Computed values

[r2SCAN meta-GGA] GaMg₂BiO₆ (space group R3): ΔEf = -2.05 eV atom⁻¹
[r2SCAN+rVV10] SrPbSeS (space group P4/mmm): ΔEf = -1.56 eV atom⁻¹
[r2SCAN, Reuss's bound at 300 K] hexagonal WSi2 (space group P6222): BR (300 K, r2SCAN) = 229.4 GPa; vs experimental value: WSi2 (I4/mmm): bulk modulus = 222 GPa
[r2SCAN meta-GGA] rutile hafnium oxide, temperature: 300, grain: 20: lattice thermal conductivity along the most conductive direction at 300 K (BTE, r2SCAN) = 34.42 W/(m·K), κL (avg., isotopically pure, 300 K, r2SCAN-BTE) = 26.52 W/(m·K), τ_4ph⁻¹/τ_tot⁻¹ for heat-carrying modes (r2SCAN-BTE, T = 300 K) = 5.4 %, cutoff MFP giving half of the total lattice thermal conductivity at 300 K by the BTE with the r2SCAN meta-GGA = 54.1 nm, phononic thermal conductivity κph parallel to the crystallographic a axis at 300 K from the BTE at the r2SCAN level = 22.34 W/(m·K), κph(300 K) parallel to b from the Peierls–Boltzmann equation at the r²SCAN level = 22.34 W/(m·K); vs experimental value: HfO2 (phase not stated): thermal conductivity = 1.14 W/(m K) (298 to 698 K)
[phonons at Γ and the response to a field (r2SCAN+rVV10)] AgCdInS3 (space group Cm): static dielectric constant used in AMSET = 9.6, effective polar phonon frequency in energy units = 33 meV
[HSE06 hybrid DFT] gallium nitride (space group P4₂/mnm), temperature: 300: lattice thermal conductivity along the most conductive direction at 300 K from the Boltzmann transport equation with HSE06 = 188.67 W/(m·K), directionally averaged lattice thermal conductivity κL of the isotopically pure crystal at 300 K from the HSE06 phonon BTE = 168.52 W/(m·K), relative contribution of four-phonon processes to the scattering of heat-carrying modes at 300 K, from the Boltzmann transport equation with HSE06 = 4.3 %, phonon mean free path at which the normalized cumulative κL reaches 0.5 (BTE with HSE06, T = 300 K) = 686.2 nm, phonon thermal conductivity along a at 300 K from the BTE with HSE06 force constants = 140.07 W/(m·K), κL along b at 300 K (BTE, HSE06) = 140.07 W/(m·K); vs experimental value: GaN (P63mc): thermal conductivity = 2 W/(cm K) (single crystal, 1e+18 carriers per cm³, in the basal plane, 298 K, n-type, laser flash)
[r2SCAN meta-GGA] NiMg₂O₃ (space group P3̄m1), temperature: 300 (remark: without scattering by spins): lattice thermal conductivity along the most conductive direction at 300 K (BTE, r2SCAN) = 26.21 W/(m·K), κL (avg., isotopically pure, 300 K, r2SCAN-BTE) = 25.01 W/(m·K), phononic thermal conductivity κph parallel to the crystallographic a axis at 300 K from the BTE at the r2SCAN level = 26.21 W/(m·K), κph(300 K) parallel to b from the Peierls–Boltzmann equation at the r²SCAN level = 26.21 W/(m·K), lattice thermal conductivity along the c axis at 300 K (BTE, r2SCAN) = 17.85 W/(m·K)
[spin-polarised G0W0 from r2SCAN] Mg3VO4 (space group P2/c), start: r²SCAN: lowest empty d level relative to the conduction band minimum (G0W0 on top of r²SCAN) = 1.42 eV
[DFT (PBEsol)] SnTi₄C₃(101̄0) (space group P6₃/mmc): surface energy γ = 2.13 J m-2
[r2SCAN meta-GGA] TiMn₂O₆ (space group P1): shear modulus μ = 79 GPa, Young's modulus E = 206 GPa
[PBEsol, with HSE06's band energies] GaSiAsSe (space group P6̄m2): product of the hole mobility and the 3/2 power of the relative DOS effective mass = 100 cm²/Vs, basal-plane hole mobility = 150 cm²/Vs
[r2SCAN meta-GGA] Al₃Ni₂Mn (space group P4/mmm): ΔEf = -0.55 eV atom⁻¹
[r2SCAN meta-GGA] KHg2 (space group P6/mmm): total magnetic moment per atom = 0.00 Bohr magnetons per atom
[r2SCAN+rVV10] Hg₃Mg₃Rb₄Te₈ (space group P1̄): shear modulus μ = 8 GPa, Young's modulus E = 21 GPa
[r2SCAN meta-GGA] CuNaO (space group Cmme): theoretical density = 4.22 g cm⁻³, E_compound − E_competing phases = 62 meV per atom, cohesive energy of the solid = 3.64 eV atom⁻¹
[HSE06 hybrid DFT] Gd₂BaO₄ (space group Pnma) (remark: without scattering by spins): phonon thermal conductivity along a at 300 K from the BTE with HSE06 force constants = 2.96 W/(m·K), κL along b at 300 K (BTE, HSE06) = 6.48 W/(m·K), κL,c (300 K, BTE, HSE06) = 2.56 W/(m·K), directionally averaged lattice thermal conductivity κL of the isotopically pure crystal at 300 K from the HSE06 phonon BTE = 4.03 W/(m·K), lattice thermal conductivity along the most conductive direction at 300 K from the Boltzmann transport equation with HSE06 = 6.48 W/(m·K)